Simulation summary

BT2 (BaTi2O5) in #12, +3% biaxial strain in the (001) plane, other dimensions held | DFT (PBE) | direction-averaged hole mass mh (harmonic mean): 3.431 m_0 | half-trace of the in-plane stress tensor (compression negative): 8.864 GPa
β-Cu2HgI4 in I-42m, -2.4% biaxial strain in the (100) plane | DFT-LDA | direction-averaged hole mass mh (harmonic mean): 0.362 m_0 | strain energy Es: 3.087 meV per atom | half-trace of the in-plane stress tensor (compression negative): -0.734 GPa
RbScHf2O6 in #38, at 7.5 GPa | r2SCAN meta-GGA | direction-averaged hole mass mh (harmonic mean): 1.714 m_0
SnSiSe2F2 in #31 | rev-vdW-DF2 | direction-averaged hole mass mh (harmonic mean): 1.162 m_0
AlGaO3 in #8 | PBE+D4 (remark: doubtful) | direction-averaged hole mass mh (harmonic mean): 3.130 m_0
Cs4PbCl6 in #167, -2.4% biaxial strain in the (11-20) plane | DFT (PBE) (remark: doubtful) | direction-averaged hole mass mh (harmonic mean): 4.660 m_0
Ge4S2SeTe in #6, +2% biaxial strain in the (001) plane | rev-vdW-DF2 | direction-averaged hole mass mh (harmonic mean): 0.405 m_0 | half-trace of the in-plane stress tensor (compression negative): 1.544 GPa
PbBiFeTiO6 in Imm2, -1% biaxial strain in the (100) plane | DFT (PBEsol) | direction-averaged hole mass mh (harmonic mean): 1.879 m_0 | max. atomic spin moment ms: 3.859 μ_B | strain energy Es: 1.762 meV per atom | half-trace of the in-plane stress tensor (compression negative): -1.840 GPa
KNaTa2O6 in P4/mmm | PW91 (remark: doubtful) | direction-averaged hole mass mh (harmonic mean): 1.607 m_0
ordered CdSe0.25Te0.75 in #156 | RPBE | direction-averaged hole mass mh (harmonic mean): 0.155 m_0
SrCaSn2O6 in #225 | PBE+D3 | direction-averaged hole mass mh (harmonic mean): 1.054 m_0
lithium borofluoride (LiBF4) in #63 | DFT (PBE) (remark: doubtful) | direction-averaged hole mass mh (harmonic mean): 6.624 m_0
LiAlSn2P4 in #82 | PBE+D3(BJ) | direction-averaged hole mass mh (harmonic mean): 0.294 m_0
HfSSe in #156 | r2SCAN+D3(BJ) | direction-averaged hole mass mh (harmonic mean): 0.324 m_0 | arithmetic mean of the Voigt and Reuss shear moduli: 25.91 GPa | VRH-averaged elastic modulus E: 63.08 GPa | stiffness matrix element C11: 140.8 GPa | stiffness matrix element C12: 27.49 GPa
tungsten(IV) selenide (WSe2), two-dimensional crystal, +1% biaxial strain in its plane | r2SCAN meta-GGA | direction-averaged hole mass mh (harmonic mean): 0.405 m_0 | strain energy Es: 2.691 meV per atom | average in-plane stress σ2D (+ tensile, − compressive): 1.514 N/m
Sn2SSe3 in P2/m, +2.4% biaxial strain in the (001) plane | optB88-vdW (remark: doubtful: the gap is so narrow that the bands may be inverted) | direction-averaged hole mass mh (harmonic mean): 0.467 m_0
MgZnHgTe3 in #44 | PBEsol+D3 | direction-averaged hole mass mh (harmonic mean): 0.164 m_0
Ba3ZnP2O in #123 | DFT (PBE) | direction-averaged hole mass mh (harmonic mean): 0.334 m_0
K2LaScTe4 in #12 | DFT (PBEsol) | direction-averaged hole mass mh (harmonic mean): 0.358 m_0 | arithmetic mean of the Voigt and Reuss shear moduli: 17.35 GPa | VRH-averaged elastic modulus E: 43.50 GPa | ν (Hill average): 0.254 | longitudinal sound speed in the polycrystalline material: 3.363 km/s
zinc-blende tin monocarbide | LDA (VWN) | direction-averaged hole mass mh (harmonic mean): 0.183 m_0
Ge2ZrSiO6 in #25 | DFT (PBEsol) | direction-averaged hole mass mh (harmonic mean): 0.585 m_0
YGaAl2N4 in C2/m | r2SCAN meta-GGA (remark: doubtful) | direction-averaged hole mass mh (harmonic mean): 0.484 m_0
Ca2SnGeF8 in #99 | r2SCAN+rVV10 (remark: doubtful) | direction-averaged hole mass mh (harmonic mean): 2.540 m_0
Ga6AlInP8 in #6, +1.6% uniaxial strain along [010] | PBE+D3(BJ) | direction-averaged hole mass mh (harmonic mean): 0.209 m_0
In2GaAl3N6 in #157, +2.4% uniaxial strain along [0001], other dimensions held | RPBE | direction-averaged hole mass mh (harmonic mean): 0.441 m_0
ZrPtS4 in #10, -4.5% uniaxial strain along [010], other dimensions held | DFT (PBEsol) (remark: doubtful) | direction-averaged hole mass mh (harmonic mean): 0.507 m_0
SnTiS4 in #156, on the lattice of SnGeS4 | r2SCAN+D3(BJ) (remark: doubtful) | direction-averaged hole mass mh (harmonic mean): 0.280 m_0
ordered Ge0.5Si0.5O2 in #65, -0.8% uniaxial strain along [100] | PBE+D3 | direction-averaged hole mass mh (harmonic mean): 1.350 m_0 | strain energy Es: 0.829 meV per atom | axial stress under uniaxial loading (tensile positive): -3.785 GPa
Y2HfGeO7 in #8, at 10 GPa | DFT (PBE) | direction-averaged hole mass mh (harmonic mean): 6.098 m_0
SnSi5C6 in #8, -2.4% biaxial strain in the (001) plane | r2SCAN meta-GGA | direction-averaged hole mass mh (harmonic mean): 0.750 m_0 | strain energy Es: 20.29 meV per atom | half-trace of the in-plane stress tensor (compression negative): -12.43 GPa
Sc2InAlN4 in C2/m | AM05 (remark: doubtful: the k-points may have missed a band edge, or a crossing of bands) | direction-averaged hole mass mh (harmonic mean): 0.650 m_0
GaTe, sheet | PBEsol+D3 | direction-averaged hole mass mh (harmonic mean): 2.242 m_0 | mean 2D Young's modulus: 59.11 N/m